crystal  space group  theory  electronic permittivity  lowest optical vibration at Γ [cm⁻¹]  highest vibration at Γ, with the longitudinal shift [cm⁻¹]
triclinic Rb2Pd(CN)4  P-1  HSE  2.09  40  2260